[PBE] RuNi2Co (Cmmm): density ρ = 9.766 g/cm3, mean distance to the closest neighbouring atom = 2.506 angstrom, lattice constant a = 5.071 angstrom, unit-cell parameter b = 7.424 angstrom, lattice parameter c = 2.506 angstrom, average nearest-neighbor distance at the 12-coordinate Ru site = 2.556 angstrom